{"compound": "Pt₈Sc₂As", "space_group": "#123", "method": "DFT-r2SCAN", "N(E) within ~0.4 eV of EF [states/eV per atom]": 0.386}
{"compound": "WNbTaHfSi₂", "space_group": "#38", "method": "DFT-HSE06", "N(E) within ~0.4 eV of EF [states/eV per atom]": 0.469}
{"compound": "Ga₃Hf₅", "space_group": "#193", "system": "biaxially strained by +1.6% in the (0001) plane", "method": "DFT-PBEsol", "N(E) within ~0.4 eV of EF [states/eV per atom]": 0.839, "strain energy Es [meV per atom]": 8.425, "avg. in-plane stress (+ = tension) [GPa]": 4.365}
{"compound": "MoVB₂", "space_group": "#8", "method": "GAM", "N(E) within ~0.4 eV of EF [states/eV per atom]": 0.449}
{"compound": "Ba2SrY3Ag3In3", "space_group": "Imm2", "method": "DFT-r2SCAN", "N(E) within ~0.4 eV of EF [states/eV per atom]": 0.650}
{"compound": "Pt₃TiS₃Te₄Se", "space_group": "#8", "system": "biaxially strained by +2.4% in the (100) plane", "method": "rev-vdW-DF2", "N(E) within ~0.4 eV of EF [states/eV per atom]": 0.359, "strain energy Es [meV per atom]": 9.501, "avg. in-plane stress (+ = tension) [GPa]": 2.754}
{"compound": "Sn₃TiS₄Te₄", "space_group": "#5", "system": "biaxially strained by +1.5% in the (100) plane", "method": "SCAN", "N(E) within ~0.4 eV of EF [states/eV per atom]": 0.352}
{"compound": "TiTa₂Sr₃O₉", "space_group": "#164", "system": "[112̄0] axis strained uniaxially by -1.6%", "method": "DFT (LDA)", "N(E) within ~0.4 eV of EF [states/eV per atom]": 0.204, "strain energy Es [meV per atom]": 2.506, "uniaxial tensile stress (negative in compression) [GPa]": -4.105}
{"compound": "CoHfSi", "space_group": "#62", "system": "+2.4% biaxial strain parallel to (001), zero out-of-plane strain", "method": "MS-B86bl", "N(E) within ~0.4 eV of EF [states/eV per atom]": 0.668}
{"compound": "Ba2MnZn2As2O2", "space_group": "I4/mmm", "system": "spins alternating (101) planes", "method": "DFT-PBEsol", "N(E) within ~0.4 eV of EF [states/eV per atom]": 0.215, "maximum site-projected spin moment [Bohr magnetons]": 4.106, "energy difference ΔE with respect to the ferromagnetically initialised state [meV per Mn atom]": 33.16}
{"compound": "LuSe₅", "space_group": "#63", "system": "under an applied pressure of 1.5 GPa", "method": "r2SCAN+D3(BJ)", "N(E) within ~0.4 eV of EF [states/eV per atom]": 0.449}
{"compound": "V5S4Se6", "space_group": "P3m1", "method": "r2SCAN+D3(BJ)", "N(E) within ~0.4 eV of EF [states/eV per atom]": 0.639}
{"compound": "SrMg2Ir4Si4", "space_group": "I-42m", "system": "-3% uniaxial strain along [100]", "method": "SCAN", "N(E) within ~0.4 eV of EF [states/eV per atom]": 0.385}
{"compound": "Pt₂VHfSe₈", "space_group": "#10", "system": "spin-unpolarized", "method": "r2SCAN+D3(BJ)", "N(E) within ~0.4 eV of EF [states/eV per atom]": 0.403, "relative energy vs. FM start [meV per V atom]": 405.7}
{"compound": "Ga₄Au₄Se₇Te", "space_group": "#156", "system": "in the unit cell of In₄Ga₄Se₇Te", "method": "DFT (LDA)", "N(E) within ~0.4 eV of EF [states/eV per atom]": 0.567}
{"compound": "W4NiGaS8", "space_group": "F-43m", "method": "r2SCAN-L", "remark": "doubtful: the average over energy may be far from the value at the Fermi level itself, and can even change the other way", "N(E) within ~0.4 eV of EF [states/eV per atom]": 0.447}
{"compound": "MoNbSi₂C₄", "space_group": "#156", "system": "P3m1 ordering, 30% unlike pairs", "method": "WC", "remark": "doubtful: the average over energy may be far from the value at the Fermi level itself, and can even change the other way", "N(E) within ~0.4 eV of EF [states/eV per atom]": 0.444}
{"compound": "Ba3SrRh2O9", "space_group": "P-3m1", "system": "at 1.5 GPa", "method": "DFT-r2SCAN", "N(E) within ~0.4 eV of EF [states/eV per atom]": 0.333, "spin polarisation near the Fermi level [%]": -92.62, "maximum site-projected spin moment [Bohr magnetons]": 1.105}
{"compound": "Pt₇Mn", "space_group": "#139", "system": "[001] axis strained uniaxially by +1.5%", "method": "SOGGA11", "N(E) within ~0.4 eV of EF [states/eV per atom]": 1.125, "maximum site-projected spin moment [Bohr magnetons]": 3.843}
{"compound": "Pt₁₀TiTa", "space_group": "#47", "method": "DFT-HSE06", "N(E) within ~0.4 eV of EF [states/eV per atom]": 0.545}
{"compound": "Pt₅Cr", "space_group": "#6", "system": "[010] axis strained uniaxially by +1.2%", "method": "DFT-HSE06", "N(E) within ~0.4 eV of EF [states/eV per atom]": 0.602, "maximum site-projected spin moment [Bohr magnetons]": 3.473, "strain energy Es [meV per atom]": 2.465, "uniaxial tensile stress (negative in compression) [GPa]": 4.245}
{"compound": "USbBi", "space_group": "P4/nmm", "system": "+3.6% biaxial strain in the (001) plane, other dimensions held", "method": "LDA+SOC", "N(E) within ~0.4 eV of EF [states/eV per atom]": 1.837, "maximum site-projected spin moment [Bohr magnetons]": 1.556, "maximum absolute local orbital moment [Bohr magnetons]": 3.027}
{"compound": "Ni₅Cu₅Co₂", "space_group": "#12", "system": "biaxially strained by +0.75% in the (001) plane", "method": "DFT-r2SCAN", "remark": "doubtful: the average over energy may be far from the value at the Fermi level itself, and can even change the other way", "N(E) within ~0.4 eV of EF [states/eV per atom]": 0.845}
{"compound": "RuLiO₃", "space_group": "#167", "method": "WC", "N(E) within ~0.4 eV of EF [states/eV per atom]": 0.614}